r²SCAN predicts that the (010) surface of AlCa2Ga3 (Cm) (6.7 Å thick) has a calculated band gap of 0.00 eV.
optB88-vdW predicts that MoPdRh7 (Imm2) has a mean density of states in a window of roughly ±0.4 eV centred on EF of 1.033 states/eV per atom.